First-principles data

Cd2STe (P3m1), +2% biaxial strain in the (0001) plane by r2SCAN -> lowest optical phonon at the zone centre (negative if imaginary) 34.17 cm⁻¹